{"compound": "RbGaSbH(11-20)", "space_group": "P3m1", "system": "film thickness 6.5 Å", "method": "HISS", "EA [eV]": 2.5}
{"compound": "delafossite CuInO2", "space_group": "R-3m", "method": "HSE06", "calculated largest eigenvalue gap in the neighborhood of the Fermi level [eV]": 1.704, "calculated electronic gap between occupied and empty levels [eV]": 1.704}